When rock-salt germanium telluride is calculated with rev-vdW-DF2, the formation energy from the elements is -0.10 eV atom⁻¹. Experimentally, GeTe (R3m) has a formation enthalpy of -33.4 kJ/mol (298 K).
When Sn<sub>2</sub>Pb<sub>5</sub>Si (space group P3m1, #156) is calculated with RPBE (remark: doubtful: it includes the strain energy of another functional's geometry), the formation energy from the elements is 0.27 eV atom⁻¹.
We ran PBE on Co<sub>3</sub>Pd (space group Imm2, #44) (FM ordering) (remark: doubtful: it includes the strain energy of another functional's geometry) and found that its formation energy from the elements is 0.10 eV atom⁻¹.
We ran PBEsol on CoTiCu<sub>2</sub> (space group Pmmm, #47) and found that its formation energy from the elements is -0.04 eV atom⁻¹.
We ran PBEsol on Pb<sub>4</sub>SnS<sub>3</sub>Se<sub>2</sub> (space group I4mm, #107) and found that its formation energy from the elements is -0.52 eV atom⁻¹.
When MnAg<sub>2</sub>Sn (space group Fm-3m, #225) is calculated with PBE, the formation energy from the elements is 0.16 eV atom⁻¹.
We ran LDA on InAlN<sub>2</sub> (space group R-3m, #166) and found that its formation energy from the elements is -0.89 eV atom⁻¹.
We ran rev-vdW-DF2 on Ge<sub>4</sub>S<sub>2</sub>SeTe (space group Pm, #6) and found that its formation energy from the elements is -0.25 eV atom⁻¹.
We ran PBEsol on YIn3Si2 (space group P6/mmm) and found that its formation energy from the elements is 0.15 eV atom⁻¹.
When Cd<sub>5</sub>ZnO<sub>6</sub> (space group Cm, #8) is calculated with r2SCAN (remark: doubtful: it includes the strain energy of another functional's geometry), the formation energy from the elements is -1.24 eV atom⁻¹.
We ran r2SCAN on silica (space group I4<sub>1</sub>/amd, #141) and found that its formation energy from the elements is -2.81 eV atom⁻¹. When SiO2 (alpha quartz, P3121) is measured, the formation enthalpy is -910.94 kJ/mol, or -3.1471 eV/atom.
We ran PBE+D3(BJ) on TaWS<sub>4</sub> (space group P-6m2, #187) and found that its formation energy from the elements is -1.06 eV atom⁻¹.
When Hf<sub>4</sub>CN<sub>2</sub> (space group I4/mmm, #139) is calculated with r2SCAN, the formation energy from the elements is -1.50 eV atom⁻¹.
We ran PW91 on Fe2Co3Pd3 (space group R-3m) (remark: doubtful: it includes the strain energy of another functional's geometry) and found that its formation energy from the elements is 0.08 eV atom⁻¹.
When HfZr<sub>3</sub>Se<sub>8</sub> (space group P1, #1) is calculated with SCAN (remark: doubtful: it includes the strain energy of another functional's geometry), the formation energy from the elements is -1.40 eV atom⁻¹.
When NaLiLa<sub>2</sub>Ti<sub>4</sub>O<sub>12</sub> (space group P1, #1) is calculated with MACE-MPA-0 (machine-learned potential), the formation energy from the elements is -3.20 eV atom⁻¹.
We ran r2SCAN on NbVN2 (space group P-6m2) and found that its formation energy from the elements is -1.31 eV atom⁻¹.
We ran LDA on Ca6PAs3 (space group R-3m) (remark: doubtful: it includes the strain energy of another functional's geometry) and found that its formation energy from the elements is -0.95 eV atom⁻¹.
We ran PBE on BaSrTi2O6 (space group Fm-3m) and found that its formation energy from the elements is -3.12 eV atom⁻¹.
When Mo2CuAl5 (space group P4/mmm) is calculated with PBEsol (remark: doubtful: it includes the strain energy of another functional's geometry), the formation energy from the elements is -0.26 eV atom⁻¹.
When RbFe<sub>2</sub>O<sub>6</sub> (space group Fd-3m, #227) is calculated with PBEsol, the formation energy from the elements is -1.10 eV atom⁻¹.
We ran PET-OMAD-S (machine-learned potential) on TaNbRu<sub>6</sub> (space group P4/mmm, #123) and found that its formation energy from the elements is -0.16 eV atom⁻¹.
We ran r2SCAN on Ga4AsSb3 (space group Amm2) and found that its formation energy from the elements is -0.26 eV atom⁻¹.
We ran PBE+D3(BJ) on Sn<sub>4</sub>Se<sub>5</sub>S<sub>3</sub> (space group Cm, #8) (Cm-ordered, unlike-pair fraction 58%) and found that its formation energy from the elements is -0.44 eV atom⁻¹.
When Fe<sub>2</sub>MnNi<sub>2</sub> (space group I4mm, #107) is calculated with PET-OMat-S (machine-learned potential), the formation energy from the elements is -0.01 eV atom⁻¹.
When CaMn<sub>3</sub>Ir<sub>4</sub>O<sub>12</sub> (space group Im-3, #204) is calculated with PBE+U, the formation energy from the elements is -1.60 eV atom⁻¹.
We ran PBEsol on Li<sub>2</sub>TaNbO<sub>6</sub> (space group R3, #146) (remark: doubtful: it includes the strain energy of another functional's geometry) and found that its formation energy from the elements is -2.70 eV atom⁻¹.
When CuZn<sub>3</sub>O<sub>4</sub> (space group P3m1, #156) is calculated with MACE-MPA-0 (machine-learned potential), the formation energy from the elements is -1.30 eV atom⁻¹.
We ran PBE on BiTi<sub>2</sub>SbO<sub>6</sub> (space group Cm, #8) and found that its formation energy from the elements is -2.01 eV atom⁻¹.
When Fe<sub>3</sub>CoS<sub>2</sub>Se<sub>2</sub> (space group Pm, #6) is calculated with PET-OMat-S (machine-learned potential), the formation energy from the elements is -0.24 eV atom⁻¹.
We ran PET-MAD-S 1.6 (machine-learned potential) on GaB<sub>2</sub>N<sub>3</sub> (space group Cmcm, #63) (remark: doubtful: it includes the strain energy of another functional's geometry) and found that its formation energy from the elements is -0.80 eV atom⁻¹.
We ran PBEsol on Zn<sub>4</sub>ZrP<sub>2</sub>As<sub>2</sub> (space group P4/mmm, #123) and found that its formation energy from the elements is -0.27 eV atom⁻¹.